crystal	symmetry	functional	result
AgCu<sub>2</sub>AlS<sub>4</sub>	#121	r2SCAN meta-GGA	density 4.222 g/cm³; mean distance to the nearest neighbour 2.291 Å; lattice constant a 5.434 Å
Ba2Ge3Si	P-6m2	r2SCAN meta-GGA	density 5.208 g/cm³; mean distance to the nearest neighbour 2.875 Å; lattice constant a 4.411 Å; lattice constant c 9.849 Å; mean distance from the Ge site to its 3 nearest neighbours 2.547 Å